Compound, System, Method, Remark, Result
the gas-phase reaction NiCl2(PH3) → NiCl2 + PH3, -, CCSD(T)//PBE0-D3(BJ), a ground state's spin is unsure; the program warned about an electronic state, bond dissociation enthalpy at 298 K 90.3 kJ/mol
gas-phase reaction TaCl4(acac) → TaCl4 + acac, acac: acetylacetonato, ωB97M(2)//PBE0-D3(BJ), not checked against measurements, bond dissociation enthalpy at 298 K 420.8 kJ/mol
gas-phase reaction Co(allyl)(CO)3 → Co(CO)3 + allyl, -, CCSD(T)//PBE0-D3(BJ), not checked against measurements; a large T1 diagnostic; the program warned about an electronic state, bond dissociation enthalpy at 298 K 279.3 kJ/mol
gas-phase reaction ZrCp2Cl2 → ZrCpCl2 + Cp, -, r2SCAN-D4//PBE0-D3(BJ), not checked against measurements, bond dissociation enthalpy at 298 K 349.2 kJ/mol
gas-phase reaction Ru(CO)4(SMe2) → Ru(CO)3(SMe2) + CO, -, ωB97M-V//PBE0-D3(BJ), this method missed its lab check, bond dissociation enthalpy at 298 K 113.0 kJ/mol; ΔG_rxn at 298 K and 1 bar 68 kJ/mol; ΔG_rxn at 500 K and 1 bar 36 kJ/mol; ΔG_rxn at 700 K and 1 bar 4 kJ/mol
the gas-phase reaction Hf(NMe2)(OMe)3 → Hf(OMe)3 + NMe2, -, ωB97M(2)//PBE0-D3(BJ), not checked against measurements, bond dissociation enthalpy at 298 K 376.1 kJ/mol
gas-phase reaction B(nPr)Cl2 → BCl2 + nPr, -, CCSD(T)//PBE0-D3(BJ), not checked against measurements, bond dissociation enthalpy at 298 K 428.9 kJ/mol
gas-phase reaction Ag(hfac)(py) → Ag(hfac) + pyridine, "hfac: hexafluoroacetylacetonato, py: pyridine", r2SCAN-D4//PBE0-D3(BJ), not checked against measurements, bond dissociation enthalpy at 298 K 130.1 kJ/mol
the gas-phase reaction BF → B + F, -, PBE0-D3(BJ), not checked against measurements, bond dissociation enthalpy at 298 K 744.1 kJ/mol; entropy change of the reaction at 298 K and 1 bar 112 J/(mol K)
gas-phase reaction Te(nPr)Cl → TeCl + nPr, -, r2SCAN-D4//PBE0-D3(BJ), spin-orbit coupling is treated only roughly, bond dissociation enthalpy at 298 K 196.2 kJ/mol
gas-phase reaction Zn(allyl)Cl → ZnCl + allyl, -, ωB97M(2)//PBE0-D3(BJ), not checked against measurements, bond dissociation enthalpy at 298 K 248.2 kJ/mol
gas-phase reaction BCl3(PH3) → BCl3 + PH3, -, ωB97M(2)//PBE0-D3(BJ), this method missed its lab check, bond dissociation enthalpy at 298 K 21.3 kJ/mol
gas-phase reaction Fe(C6H6)(C4H6) → Fe(C4H6) + C6H6, C4H6: butadiene, CCSD(T)//PBE0-D3(BJ), not checked against measurements; a large T1 diagnostic; the program warned about an electronic state, bond dissociation enthalpy at 298 K 281.3 kJ/mol
the gas-phase reaction GeH3F → GeH2F + H, -, r2SCAN-D4//PBE0-D3(BJ), -, bond dissociation enthalpy at 298 K 340.9 kJ/mol
the gas-phase reaction Ru(PhEt)(chd) → Ru(chd) + PhEt, "PhEt: ethylbenzene, chd: 1,3-cyclohexadiene", CCSD(T)//PBE0-D3(BJ), not checked against measurements, bond dissociation enthalpy at 298 K 340.7 kJ/mol
gas-phase reaction GaCl2(NHEt) → GaCl2 + NHEt, -, r2SCAN-D4//PBE0-D3(BJ), not checked against measurements, bond dissociation enthalpy at 298 K 309.9 kJ/mol